Simulation summary

Crystal & Space group & System & experiment & Functional & Remark & Result \\
\hline
cubic Sc2RuCo(110) & Fm-3m & 4.4 Å thick film & - & HSE12s & doubtful: it includes the strain energy of another functional's geometry & surface energy γ 1.13 J/m2 \\
cubic Sb4SiS8 & F-43m & - & - & TPSSh & - & calculated electronic band gap 1.56 eV \\
cubic CuAuSn(110) & F-43m & 6.4 Å thick film & - & DFT (PBEsol) & doubtful & density of states within about 0.2 eV of the Fermi energy 0.388 states/eV per atom \\
triclinic Hg2Zn2STe3 & P1 & - & - & DFT (PBEsol) & - & calculated electronic band gap 0.00 eV \\
lacunar spinel V4GeSe8 & - & - & - & PET-OMat-S (machine-learned potential) & - & bulk modulus B0 53 GPa \\
trigonal YPt2B & P3_212 & Ni_Pt center, 1 out of 18 & - & HSE06 hybrid DFT & - & calculated energy gap between occupied and unoccupied states 0.000 eV \\
ilmenite-type cadmium metastannate & - & S_O center, 1 out of 24 & undoped CdSnO3 (ilmenite, R-3): band gap 3.07 eV & HSE06 hybrid DFT & - & calculated widest gap in the density of states around EF 2.170 eV; calculated energy gap between occupied and unoccupied states 2.170 eV \\
tetragonal MoPt4(110) & I4/mmm & 5.8 Å thick film & - & DFT (PBEsol) & - & density of states within about 0.2 eV of the Fermi energy 1.325 states/eV per atom \\
trigonal SrLaPt2As2 & P-3m1 & - & - & PET-OMat-S (machine-learned potential) & without LO-TO splitting & highest phonon wavenumber at q = 0 (without LO–TO splitting) 192 cm-1 \\
monoclinic Tl2CuAsO4 & P2_1 & - & - & HSE06 hybrid DFT & - & cell parameter a 6.645 angstrom; b lattice parameter 5.430 angstrom; length of lattice vector c 8.982 angstrom \\
SrMgCu10 & Pmmm & neutral Cu vacancy (site 4 of 5), 24-atom cell, from the pure elements & - & DFT-LDA & doubtful: it includes the strain energy of another functional's geometry & formation energy 0.83 eV \\
Ti3Si5C8 & Pm & P substituting for C (site 3 of 8), 1 in 16 & - & HSE06 hybrid DFT & - & substitutional energy 1.40 eV \\
tetragonal copper aluminum diselenide & P4_2/m & neutral Al_Se center, 32-site supercell & - & r2SCAN meta-GGA & - & total magnetic moment per cell 1 μ_B; maximum atom-resolved spin moment 0.085 μ_B \\
monoclinic Li2CoGeS4 & Pc & neutral Li_Ge center, pure-element reservoirs, 32-atom supercell & - & SevenNet-0 (machine-learned potential) & - & formation energy 0.60 eV \\
orthorhombic copper indium telluride(100) & Pmn2_1 & 11.0 Å thick film & - & r2SCAN+SOC & doubtful: it includes the strain energy of another functional's geometry & surface energy γ 0.30 J/m2 \\
orthorhombic KLiSeO4 & Imm2 & - & - & HSE06 hybrid DFT & - & density 2.413 g/cm^3; mean NN distance 1.906 angstrom; mean K–neighbor distance (16 nearest neighbors) 3.388 angstrom \\
hexagonal Zr3PdAu2Zn3 & P-62m & neutral V_Zr center, pure-element reservoirs, 27-atom supercell & - & HSE06 hybrid DFT & doubtful: it includes the strain energy of another functional's geometry & formation energy 2.49 eV \\
trigonal Sn6Ge5Si & P3m1 & Al_Ge center (site 2 of 5), 1 out of 15 & - & DFT (PBEsol) & - & density of states within about 0.4 eV of the Fermi energy 0.148 states/eV per atom \\
IrPt2 & P-3m1 & - & - & r2SCAN meta-GGA & - & density of states within about 0.2 eV of the Fermi energy 1.428 states/eV per atom; mean Fermi speed 4.098 10⁵ m/s \\
tetragonal magnesium indium selenide & I-4 & I_Se center, 1 out of 20 & - & HSE06 hybrid DFT & - & calculated widest gap in the density of states around EF 2.107 eV; calculated energy gap between occupied and unoccupied states 0.000 eV \\
tetragonal Ba2F2BrI & P4mm & neutral V_F center, pure-element reservoirs, 24-atom supercell & - & r2SCAN+D3(BJ)-ATM & - & formation energy 6.61 eV \\
tetragonal Mn2Cu2N & P4/mmm & - & - & PBEsol+SOC & - & magnetic moment per atom 1.36 Bohr magnetons per atom \\
monoclinic InAl2P3(010) & Cc & 17.8 Å thick film & - & HISS & - & VBM depth below vacuum 6.29 eV \\
tetragonal AgTeCl2F4 & I4/mmm & - & - & PET-MAD-S 1.6 (machine-learned potential) & - & atomic volume 23.1 A^3/atom \\